{"compound": "Co₂La₂Mg", "space_group": "C2/m, #12", "method": "HSE06", "remark": "doubtful: it includes the strain energy of another functional's geometry", "formation enthalpy [eV per atom]": 0.25}
{"compound": "BaMnP₂S₈", "space_group": "P3̄, #147", "method": "r2SCAN+rVV10", "formation enthalpy [eV per atom]": -0.87}
{"compound": "Br₃Cs₃CuFr", "space_group": "Amm2, #38", "method": "PBEsol", "formation enthalpy [eV per atom]": -1.24}
{"compound": "Co₄CuSe₈", "space_group": "F4̄3m, #216", "method": "PBEsol", "formation enthalpy [eV per atom]": -0.34}
{"compound": "MoS₂Se₂Ti", "space_group": "Pm, #6", "method": "HSE06", "remark": "doubtful: it includes the strain energy of another functional's geometry", "formation enthalpy [eV per atom]": -1.00}
{"compound": "B₂Hf₂Mn", "space_group": "P4/mbm, #127", "method": "HSE06", "remark": "doubtful: it includes the strain energy of another functional's geometry", "formation enthalpy [eV per atom]": -0.41}
{"compound": "Hf₆NiPtRh₈", "space_group": "I4/mmm, #139", "method": "MACE-MPA-0 (machine-learned potential)", "formation enthalpy [eV per atom]": -0.80}
{"compound": "ClO₂SbSr", "space_group": "Cmcm, #63", "method": "SevenNet-0+D3(BJ) (machine-learned potential)", "formation enthalpy [eV per atom]": -2.26}
{"compound": "Tl2PtCl5Br", "space_group": "I4mm", "method": "HSE06", "formation enthalpy [eV per atom]": -0.86}
{"compound": "HgMgSe₂Te₂Zn₂", "space_group": "C2, #5", "method": "LDA", "remark": "doubtful: it includes the strain energy of another functional's geometry", "formation enthalpy [eV per atom]": -0.53}
{"compound": "Al₂GaHf₈InN₄", "space_group": "Imm2, #44", "method": "r2SCAN", "formation enthalpy [eV per atom]": -1.22}
{"compound": "AuCuHfZn", "space_group": "F4̄3m, #216", "method": "PBEsol", "formation enthalpy [eV per atom]": -0.34}
{"compound": "Y5CS5", "space_group": "C2/m", "method": "HSE06", "remark": "doubtful: it includes the strain energy of another functional's geometry", "formation enthalpy [eV per atom]": -2.04}
{"compound": "Mo₅V₂", "space_group": "C2/m, #12", "method": "BEEF-vdW", "remark": "doubtful: it includes the strain energy of another functional's geometry", "formation enthalpy [eV per atom]": -0.10}
{"compound": "Hg₂MgTe₃", "space_group": "Imm2, #44", "method": "LDA", "remark": "doubtful: it includes the strain energy of another functional's geometry", "formation enthalpy [eV per atom]": -0.36}
{"compound": "NbTi₈", "space_group": "I4/mmm, #139", "method": "PET-OMAD-S (machine-learned potential)", "remark": "doubtful: it relaxed to a cell whose proportions differ from the given one's by over 8%", "formation enthalpy [eV per atom]": 0.06}
{"compound": "Ba₆MgSr₂", "space_group": "Cm, #8", "method": "PET-MAD-S 1.6 (machine-learned potential)", "formation enthalpy [eV per atom]": 0.02}
{"compound": "Rb2CaCl2I2", "space_group": "I4/mmm", "method": "PET-MAD-S 1.6 (machine-learned potential)", "formation enthalpy [eV per atom]": -2.26}
{"compound": "Br₂CsFSn", "space_group": "P2₁/m, #11", "method": "optB88-vdW", "remark": "doubtful: it includes the strain energy of another functional's geometry", "formation enthalpy [eV per atom]": -2.06}
{"compound": "AgSr₅Zn₄", "space_group": "P4/mmm, #123", "method": "r2SCAN", "formation enthalpy [eV per atom]": -0.18}
{"compound": "Hf3N", "space_group": "P6322", "method": "HSE06", "remark": "doubtful: it includes the strain energy of another functional's geometry", "formation enthalpy [eV per atom]": -1.07}
{"compound": "NbPtCu2Ni2", "space_group": "Imm2", "method": "r2SCAN", "formation enthalpy [eV per atom]": -0.27}
{"compound": "AuPdSr₂Zn₂", "space_group": "Pmc2₁, #26", "method": "PET-OMat-S (machine-learned potential)", "formation enthalpy [eV per atom]": -0.57}
{"compound": "Ca₄CoMnO₁₂Ta₂", "space_group": "P1̄, #2", "method": "LDA", "remark": "doubtful: it includes the strain energy of another functional's geometry", "formation enthalpy [eV per atom]": -3.14}
{"compound": "La₃P₂S", "space_group": "P3̄m1, #164", "method": "PBEsol", "formation enthalpy [eV per atom]": -1.84}
{"compound": "Cd₂Hg₂MgS₅", "space_group": "Imm2, #44", "method": "BEEF-vdW", "remark": "doubtful: it includes the strain energy of another functional's geometry", "formation enthalpy [eV per atom]": -0.59}
{"compound": "Hf₃Sc₂Zn₆Zr", "space_group": "I4mm, #107", "method": "PET-MAD-S 1.6 (machine-learned potential)", "formation enthalpy [eV per atom]": -0.31}
{"compound": "GePb₄Te₅", "space_group": "I4, #79", "method": "LDA", "remark": "doubtful: it includes the strain energy of another functional's geometry", "formation enthalpy [eV per atom]": -0.28}
{"compound": "AlRu₃Sc₂", "space_group": "Cmmm, #65", "method": "r2SCAN+SOC", "formation enthalpy [eV per atom]": -0.61}
{"compound": "LiRhSe₂", "space_group": "P3̄m1, #164", "method": "N12", "formation enthalpy [eV per atom]": -0.66}
{"compound": "BeCdSeTe₃Zn₂", "space_group": "Cm, #8", "method": "BLYP", "remark": "doubtful: it includes the strain energy of another functional's geometry", "formation enthalpy [eV per atom]": -0.50}
{"compound": "CuZn3Ga", "space_group": "Cmcm", "method": "vdW-DF-C09", "remark": "doubtful: it includes the strain energy of another functional's geometry", "formation enthalpy [eV per atom]": -0.01}